According to MS-PBEl, N-site P (PN) (site 4 of 5) in HfZr6C2N5 (space group Imm2) (1/10 substitution) has a D(E) averaged from about 0.4 eV below to about 0.4 eV above EF of 0.279 states/eV per atom. According to DFT (PBEsol), the (110) surface of AgBiSF2 (space group Cmcm) (11.0 Å thin film) has an ionisation energy of 5.98 eV. According to r2SCAN+SOC, Ag-site In (InAg) (next to 12 Ag) in Ag2Al (space group P4/nmm) (1/16 substitution) (remark: doubtful) has a D(E) averaged from about 0.4 eV below to about 0.4 eV above EF of 0.343 states/eV per atom. At the DFT (PBEsol) level, the (110) surface of Fr2NaAlCl6 (space group Fm-3m) (7.3 Å film) shows an E_surf of 0.22 J/m2. At the MVS level, the (10-10) surface of Ba2Mg6Sn3 (space group P-62m) (7.6 Å film) (remark: doubtful) shows an electron work function of 3.07 eV. At the MACE-MPA-0 (machine-learned potential) level, the neutral Ag vacancy (VAg) in Sc2IrAg (space group Fm-3m) (32-atom cell, chemical potentials of the pure elements) shows a defect formation enthalpy ΔHf of 0.47 eV. At the DFT (PBEsol) level, MgCuAs (space group P6_3mc) shows an arithmetic mean of the Voigt and Reuss shear moduli of 31.74 GPa, a Hill-averaged Young's modulus of 84.87 GPa, an elastic stiffness coefficient c11 of 137.0 GPa, an elastic stiffness coefficient c12 of 99.90 GPa, an elastic stiffness coefficient c13 of 43.71 GPa and an elastic stiffness coefficient c33 of 140.0 GPa. According to hybrid DFT (HSE06), the neutral Rh vacancy (VRh) in Ba2RuRhGe2 (space group P-4m2) (24 atoms per supercell) has a D(E) averaged from about 0.4 eV below to about 0.4 eV above EF of 0.485 states/eV per atom. At the DFT (r2SCAN) level, a 2D slab of CrGaSe3 (space group P2_1/m) (1-layer slab) shows an ionisation energy of 5.75 eV. According to hybrid DFT (HSE06), YTiPd6 (space group Pmm2) has a computed band gap of 0.00 eV. According to optB88-vdW, Fe2CoNiGe8 (space group Immm) has a net magnetic moment μ of 0.10 Bohr magnetons per atom. According to DFT (PBEsol), the (11-20) surface of Ta2W3Mo4 (space group P-3m1) (4.5 Å thin film) has a computed band gap of 0.00 eV. At the PET-OMAD-S (machine-learned potential) level, Ba3Ag2Zn4 (space group C2/m) shows a bulk modulus B0 of 34 GPa. At the WC level, Cl substituting for O (5-fold site) in RbLiCrO4 (space group P31c) (1 in 24) (remark: doubtful: the cell's symmetry or starting geometry may have kept it from a lower structure) shows a computed gap between the highest occupied and lowest unoccupied levels of 0.000 eV. According to DFT (PBEsol), Au3Sn2Sb (space group C2/c) has a Debye temperature (elastic) of 149.3 K. According to OFR2, the (101) surface of Ir2PdGa3 (space group P4/mmm) (14.0 Å film) has a D(E) averaged from about 0.2 eV below to about 0.2 eV above EF of 0.352 states/eV per atom. At the rVV10 level, PbMn2I6 (space group C2/m) shows a V/N of 37.1 A^3/atom. According to hybrid DFT (HSE06), ZnCdSi2As4 (space group I-4) has a V/N of 22.8 A^3/atom. At the DFT (PBEsol) level, O substituting for Se (site 2 of 3) in Cu2CdSiSe4 (space group Pmn21) (1 in 16) shows a substitutional energy of -1.40 eV. According to hybrid DFT (HSE06), Se-site Cl (ClSe) in kesterite CZTSe (1/20 substitution) has a computed widest band gap in the vicinity of the Fermi level of 0.593 eV and a computed gap between the highest occupied and lowest unoccupied levels of 0.000 eV. When undoped Cu2ZnSnSe4 (I-4) is measured, the band gap is 0.96 eV (300 K, direct, optical absorption). According to SevenNet-l3i5 (machine-learned potential), the (11-20) surface of CuCrS2 (space group R3m) (5.2 Å film) has an E_surf of 0.52 J/m2. According to mBEEF, Zr2Ti4NbN7 (space group Immm) has a D(E) averaged from about 0.4 eV below to about 0.4 eV above EF of 0.412 states/eV per atom. According to DFT (PBEsol), the (010) surface of In4GaAsSb4 (space group Imm2) (9.0 Å thin film) has an E_surf of 0.46 J/m2. At the HSE06+D3(BJ) level, the neutral Ta vacancy (VTa) (site 2 of 2) in Hf3Ta2S3Se7 (space group P3m1) (45-atom cell, chemical potentials of the pure elements) (remark: doubtful: it includes the strain energy of another functional's geometry) shows a defect formation enthalpy ΔHf of 3.83 eV. According to HSE06+D3, beryllium selenide (BeSe) (space group P-3m1) has an elastic stiffness coefficient c44 of 3.26 GPa and a Poisson's ratio (Hill) of 0.255. According to DFT (r2SCAN), K substituting for La in La3Ru2 (space group R-3c) (1 in 18) has a D(E) averaged from about 0.4 eV below to about 0.4 eV above EF of 0.586 states/eV per atom. At the BLYP level, Co5Cu2 (space group C2/m) shows a net magnetic moment μ of 1.09 Bohr magnetons per atom. According to rVV10, 1T-vanadium disulfide has a D(E) averaged from about 0.4 eV below to about 0.4 eV above EF of 0.621 states/eV per atom, a spin polarization P close to the Fermi level of 12.07 % and a max. atomic spin moment ms of 0.589 Bohr magnetons. According to hybrid DFT (HSE06), the neutral Sn vacancy (VSn) (site 1 of 2) in β-LiSn (24 atoms per supercell) has a D(E) averaged from about 0.4 eV below to about 0.4 eV above EF of 0.277 states/eV per atom. According to r2SCAN+rVV10, a neutral Ru-on-Cr antisite defect (RuCr) in CrRu2Co (space group P4/mmm) (32-atom cell, chemical potentials of the pure elements) (remark: doubtful) has a defect formation enthalpy ΔHf of 0.48 eV. According to hybrid DFT (HSE06), a neutral O interstitial in ScCu9Al2 (space group C2/m) (36-atom cell) has a D(E) averaged from about 0.4 eV below to about 0.4 eV above EF of 0.314 states/eV per atom. According to DFT (r2SCAN), the (11-20) surface of Sc2InSe (space group P6_3/mmc) (3.6 Å thin film) has an E_surf of 0.97 J/m2.